Simulation summary

[derived from HSE06, and from the study of self-trapping (r²SCAN, with the carrier's self-interaction removed)] RbOH in Cmc21: theoretical band gap minus the self-trapped hole level depth = 2.15 eV
[derived from HSE06, and from the study of self-trapping (r²SCAN+rVV10, with the carrier's self-interaction removed)] Al8O7Cl8 in #2: theoretical band gap minus the self-trapped hole level depth = 1.47 eV
[derived from HSE06, and from the study of self-trapping (r²SCAN+rVV10, with the carrier's self-interaction removed)] Mg7Zn8AlOF31 in #35: theoretical band gap minus the self-trapped hole level depth = 1.56 eV
[derived from HSE06, and from the study of self-trapping (r²SCAN, with the carrier's self-interaction removed)] CsNbB2O6 in #31: theoretical band gap minus the self-trapped hole level depth = 2.30 eV
[derived from HSE06, and from the study of self-trapping (r²SCAN, with the carrier's self-interaction removed)] Na3Ge3SbSi2O14 in P321: theoretical band gap minus the self-trapped hole level depth = 1.27 eV